Computed values

a monoclinic ScNbO4(11-1)/monoclinic ZrO2(11-1) junction was studied in r²SCAN+rVV10 with HSE06 band edges, where its valence band offset Ev(film) − Ev(substrate) equals -0.322 eV and its conduction band offset Ec(film) − Ec(substrate) equals -0.387 eV.